DFT results

| Compound | Space group | System | Theory | Result |
|---|---|---|---|---|
| cubic Ca₃Ag₈ | Im-3m, cubic | - | r²SCAN | volume 22.2 Å³/atom |
| monoclinic Mn₂RhTe₆ | C2/m, monoclinic | - | r2SCAN+rVV10 | net magnetic moment μ 0.66 Bohr magnetons per atom |
| Li8Pb3 | R-3m | - | r²SCAN | shear modulus G 22 GPa; modulus of elasticity 52 GPa |
| δ-GaSe | P63mc | neutral Ga vacancy | r2SCAN+rVV10 | change in total cell magnetization due to one vacancy 0.00 Bohr magnetons |
| hexagonal LiPd (20-23) | P-6m2, hexagonal | - | r²SCAN | surface energy 1.22 J/m² |
| Y5Si2B8 | P4/mbm | (001) surface | RPBE | DFT-RPBE adsorption energy E_ads of O -2.75 eV |
| triclinic Sr₄SiN₄ | P-1, triclinic | - | r²SCAN | volume 17.3 Å³/atom |
| HoTiO3Cl | C2/m | - | r²SCAN | calculated density 5.57 g/cm^3; energy relative to competing phases -20 meV atom⁻¹ |
| monoclinic La₄Pd₅Cu₂ | P2/m, monoclinic | - | r²SCAN | shear modulus G 24 GPa; modulus of elasticity 66 GPa |
| triclinic TlBi₄Cu₃W₈O₃₂ | P-1, triclinic | - | HSE06 | net magnetic moment μ 0.00 Bohr magnetons per atom |
| trigonal ScTi₂N₃ | P-3m1, trigonal | - | r²SCAN | volume 10.0 Å³/atom |
| La6MoO12 | R-3 | (0001) surface | the study of adsorption in HSE06+D4 (starting from r2SCAN's structures) | adsorption energy E_ads of OH calculated using HSE06 with the D4 dispersion correction 1.11 eV |